{"formula": "tetragonal SrTaIr2Al", "sg": "I-4m2", "xc": "PET-OMat-S (machine-learned potential)", "V/N [Å³/atom]": 20.3}
{"formula": "NbTi2C3", "sg": "P-3m1", "case": "(10-10) surface, 10.7 Å film", "xc": "HSE12", "workfunction [eV]": 4.14}